Calculated properties

- step in which adsorbed CH2CH and adsorbed O react to give adsorbed CH2C and adsorbed OH on Mo(111): harmonic transition-state theory on optB88-vdW//rev-vdW-DF2 (remark: the same calculation in rev-vdW-DF2 missed its lab check on barriers) base-10 logarithm of the per-site forward rate constant in s⁻¹ at 200 °C and unit coverages 4.3, base-10 logarithm of the per-site forward rate constant in s⁻¹ at 300 °C and unit coverages 5.9, base-10 logarithm of the per-site forward rate constant in s⁻¹ at 400 °C and unit coverages 7.0, log10 of the reverse rate constant in s⁻¹ at 300 °C, per site at unit coverages 7.0
- the reaction SiN(C(CH3)(NCH3))(CH3)* → Me-amd* + Si* on Ru(10-11), Me-amd: N,N'-dimethylacetamidinate: harmonic transition-state theory on optB88-vdW//rev-vdW-DF2 (remark: the same calculation in rev-vdW-DF2 missed its lab check on barriers) log10 k_f(200 °C) in s⁻¹ 7.0, log10 k_f(300 °C) in s⁻¹ 8.3, log10 k_f(400 °C) in s⁻¹ 9.1, log10 of the reverse rate constant in s⁻¹ at 300 °C, per site at unit coverages 4.6
- reaction Rh(acac)* + O* → Rh(CH3C(O)CHC(CH2)O)* + OH* on Rh(211), acac: acetylacetonate: harmonic transition-state theory on r2SCAN+rVV10//rev-vdW-DF2 (remark: the same calculation in rev-vdW-DF2 missed its lab check on barriers; the slab's lower magnetic state isn't used) base-10 logarithm of the per-site forward rate constant in s⁻¹ at 200 °C and unit coverages 2.8, base-10 logarithm of the per-site forward rate constant in s⁻¹ at 300 °C and unit coverages 4.4, base-10 logarithm of the per-site forward rate constant in s⁻¹ at 400 °C and unit coverages 5.6, log10 of the reverse rate constant in s⁻¹ at 300 °C, per site at unit coverages -2.0